rev-vdW-DF2 run on the reaction Ru(PhEt)(chd)* → Ru(cyclo[CH2CHCHCHCHCH])(PhEt)* + H* on Ru(0001) precovered with 7.5 NH per nm², 1.59 nm² cell, PhEt: ethylbenzene, chd: 1,3-cyclohexadiene finished: C-H bond length in the transition state (breaking bond) = 1.63 Å, transition-state imaginary-mode wavenumber with immobile slab atoms, sign dropped = 691 cm⁻¹, net adsorbate charge at the transition state from Bader analysis = -0.18 e, zero-point energy correction to the forward activation energy = -0.19 eV